Calculated properties

| Compound | Case | Method | Remark | Result |
|---|---|---|---|---|
| RP Ba₄Sn₃O₁₀ | cell and ions fully relaxed at 0 GPa, I4/mmm, Ruddlesden-Popper prototype axes ordered a ≤ b | r2SCAN+rVV10 | not checked against measurements | mean interoctahedral B–X–B bond angle 179.3 degrees |
| RP Ba₂ZrO₄ | cell and ions fully relaxed at 0 GPa, I4/mmm, Ruddlesden-Popper prototype axes ordered a ≤ b | r2SCAN+rVV10 | not checked against measurements; functionals give different space groups | mean interoctahedral B–X–B bond angle 180.0 degrees |
| RP Sr₅Ti₄O₁₃ | stress-free, space group Ccce, the ideal Ruddlesden-Popper cell's axes a ≤ b | LDA | not checked against measurements | mean interoctahedral B–X–B bond angle 174.7 degrees |
| perovskite-type BaTiO₃ in which calcium replaces 2 of the barium atoms in 8 formula units | single quasirandom supercell, fully relaxed at zero pressure, P4mm phase, pseudocubic lattice parameters a ≤ b ≤ c | r2SCAN+rVV10 | not checked against measurements; the perovskite cell's tilts and polarity may come from its cation order | mean interoctahedral B–X–B bond angle 172.3 degrees |
| RbTaO₃ (perovskite) | stress-free, space group Amm2, pseudocubic axes a ≤ b ≤ c | GGA-PBEsol | not checked against measurements; its symmetry isn't settled; one mode may be slightly unstable | mean interoctahedral B–X–B bond angle 176.1 degrees |
| Ruddlesden-Popper Ca4Ti3O10 | stress-free, space group P21/c, the ideal Ruddlesden-Popper cell's axes a ≤ b | r2SCAN+rVV10 | not checked against measurements; the Ruddlesden-Popper cell can't hold tilts that may lower it | mean interoctahedral B–X–B bond angle 155.8 degrees; largest departure of a unit-cell angle from 90° 0.5 degrees |
| CaZrO₃ (perovskite) | SG Pnma, σij = 0, pseudocubic a ≤ b ≤ c | LDA | not checked against measurements | mean interoctahedral B–X–B bond angle 144.0 degrees; largest departure of a unit-cell angle from 90° 2.1 degrees |